DFT results

formula & system & functional & remark & result \\
\hline
fcc Ir Σ3(112)[1$\bar{1}$0] symmetrical tilt grain boundary with B solute & interstitial site of lowest energy, 1 impurity atom per 0.72 nm² & DFT (r2SCAN) & this method missed its lab check & energy of the segregated solute minus that of the solute on an interstitial site in bulk Ir -1.60 eV \\
C segregated to the coincidence interface between Ir(111) and TiN(001) & one solute per 1.02 nm² of interface, lattice-matched at 16:11 surface cells with a 4.3° twist, mismatch strain of 3.6% and 0.3% taken up by TiN & DFT (PBEsol) & not checked against measurements; an idealized interface, with no sites tried inside the TiN & segregation energy at the most stable site, relative to an interstitial site in bulk Ir (negative = favorable segregation) -2.49 eV \\